Simulation summary

[PET-OMAD-S (machine-learned potential)] Sb₄Sc₅Se (I4/m): lowest zone-centre optic mode frequency (negative when imaginary) = 59.85 1/cm